Calculated properties

According to DFT-r2SCAN, a neutral vacancy on the Nb sublattice in Al9 Nb2 Ti1 (space group Fmmm) (36 atoms/cell) has a mean outward displacement of first-shell atoms from the defect site of -0.028 Å and a largest atomic shift in the host crystal of 0.138 Å. At the DFT-HSE06 level, a neutral vacancy on the Al sublattice in Al4 Cu1 In1 O8 (space group F4̄3m) (28 atoms/cell) (remark: doubtful) shows a calculated largest gap near E_F of 1.086 eV. At the DFT-r2SCAN level, Cd1 O2 Rb2(001) surface (space group Pbcn) (12.6-Å-thick slab) shows an electron affinity of 1.39 eV. At the optB88-vdW level, a neutral vacancy on the Te sublattice in H4 La2 Te1 (space group R3̄m) (49 atoms per supercell, pure elements as reference) (remark: doubtful: it includes the strain energy of another functional's geometry) shows a formation energy E_f of 3.85 eV. At the DFT-r2SCAN level, B1 Rh3 Sn1 (space group I4/mcm) shows a V/N of 13.9 Å3/atom. According to DFT-HSE06, neutral Ir on the Hf site (next to 8 Zn) in Hf4 Ir1 Zn3 (space group Pmmm) (32 atoms per supercell, pure elements as reference) (remark: doubtful: it includes the strain energy of another functional's geometry) has a formation energy E_f of 0.56 eV. According to DFT-HSE06, a neutral O interstitial in Cs2ZrSe3 (space group Cmcm) (24-atom cell) has a largest atomic shift in the host crystal of 0.584 Å. At the DFT-PBEsol level, Ba1 In2 Ir1 Pd1 (space group P4/nmm) shows a near-Fermi-level density of states (DOS, window half-width ≈ 0.4 eV) of 0.552 states/eV per atom.